Sc4Zr3O12 (scandium zirconate) (R3) was studied in DFT-r2SCAN, where its bulk modulus B0 equals 199 GPa.
Within r2SCAN+rVV10, Ni8Nb (I4/mmm) is found to have a bulk modulus B0 of 231 GPa.
Within DFT-r2SCAN, CdMgSeS (P3m1) is found to have a bulk modulus B0 of 54 GPa.
Ni12Li2Si7 (P-6) was studied in DFT-r2SCAN, where its bulk modulus B0 equals 157 GPa.